## Li3FeN2 [C2/c, No. 15]
PBEsol results
DOS within ~0.4 eV of E_F: 0.378 states/eV per atom
spin polarization P close to the Fermi level: -29.82 %
largest atomic spin magnetic moment: 0.567 μ_B

## CaZn2P2 [P-3m1, No. 164], (11-20) facet, 4.0-Å-thick slab
WC results
calculated bandgap: 1.7 eV

## corundum-type In2O3 [R-3c, No. 167], (0001) facet, 7.3-Å-thick slab
revPBE+D3(BJ) results
E_vac − E_CBM: 4.9 eV
experiment: In2O3 (Ia-3): electron affinity = 4.45 eV

## CsSnI2Cl [P4/mmm, No. 123]
r2SCAN results
heat of formation: -1.3 eV atom⁻¹

## CoNi4Si10 [Immm, No. 71], neutral Ni vacancy defect (Vac_Ni) (site 1 of 2), 30-atom simulation cell
PBE results
mean radial shift ⟨Δr⟩ of the defect's first neighbours (negative if inward): -0.114 angstrom
largest displacement magnitude among host-lattice atoms: 0.150 angstrom

## NbW2Si6 [C2/m, No. 12], (100) facet, 11.9-Å-thick slab
PBEsol results
DOS within ~0.2 eV of E_F: 0.358 states/eV per atom

## InAlPAs [P3m1]
PBEsol results
length of lattice vector a: 4.064 angstrom
unit-cell edge length c: 6.726 angstrom

## K3SbO4 [P2/c]
PW91 results
remark: doubtful: it includes the strain energy of another functional's geometry
heat of formation: -1.6 eV atom⁻¹

## GaP, (110) facet, 3.9-Å-thick slab
HSE06@PBE results
E_vac − E_CBM: 3.5 eV
experiment: electron affinity = 3.45 eV (single crystal, (110) face, cleaved surface, approximate preliminary value, photoemission)

## CoPt, slab model of the (11-20) surface, ~8 Å thick ({110} of the parent cubic lattice)
r2SCAN results
DOS within ~0.2 eV of E_F: 0.949 states/eV per atom
spin polarization P close to the Fermi level: -73.30 %
largest atomic spin magnetic moment: 2.192 μ_B

## Heusler Co2NiGe [Fm-3m, No. 225]
PBEsol results
remark: doubtful
magnetization M: 0.6 μ_B/atom

## YScN2 [P4/mmm, No. 123]
PBE results
lowest optical phonon frequency at Γ (imaginary shown as negative): -154.4 1/cm

## scheelite-type PbMoO4
r2SCAN results
heat of formation: -2.0 eV atom⁻¹
experiment: formation enthalpy = -1051.9 kJ/mol (wulfenite, 298.15 K)

## Pb2ZrTiO6 [Pm, No. 6], F atom occupying an O lattice site (F_O) (next to 1 Zr), 1 out of 18
SevenNet-l3i5 (machine-learned potential) results
substitution energy E_sub: -0.9 eV

## HgSnNP [P3m1, No. 156], (11-20) facet, 3.9-Å-thick slab
PBE results
ionisation energy: 5.1 eV

## W3ReS6Se2 [Cm, No. 8], two-dimensional (2D) nanosheet, layer number N = 1
PBE+D3(BJ) results
mean distance to the closest neighbouring atom: 2.425 angstrom
thickness excluding van der Waals radii: 3.456 angstrom
length of lattice vector a: 3.174 angstrom
b-axis lattice constant: 10.92 angstrom

## ScV3NiN5 [Amm2, No. 38]
PBEsol results
remark: doubtful: the cell and its end members may not have kept one structure
ΔE_mix vs. P4/mmm ScV4N5 and P4/mmm ScNi4N5: -47.23 meV atom⁻¹

## MoReS4 [C2/m, No. 12]
rev-vdW-DF2 results
DOS within ~0.4 eV of E_F: 0.407 states/eV per atom

## c-BAs, (110) facet, 6.8-Å-thick slab
PBEsol results
calculated bandgap: 0.4 eV
experiment: BAs (cubic, F-43m): band gap = 2.1 eV (single crystal, (110) face, approximate, interior of cleaved surface, p-type, possible tip-induced band bending, scanning tunnelling spectroscopy)

## Rh2S3, slab model of the (0001) surface, approx. thickness 8 Å, Ir instead of the outermost Rh
WC results
E_vac − E_CBM: 5.2 eV

## MgCd3O4 [Pm, No. 6]
PBEsol results
remark: doubtful: the gap is so narrow that the bands may be inverted
effective mass of electrons: 0.09 m0

## sinoite (Si2N2O), (010) facet, 8.3-Å-thick slab
HSE06@PBE results
calculated E_g (direct): 4.494 eV

## rock salt PbS, (001) facet, 11.8-Å-thick slab
HSEsol results
E_vac − E_CBM: 3.1 eV
experiment: PbS (Fm-3m): electron affinity = 4.6 eV (300 K)

## MoReSe4 [Cm, No. 8]
rev-vdW-DF2 results
remark: doubtful: it includes the strain energy of another functional's geometry
heat of formation: -0.4 eV atom⁻¹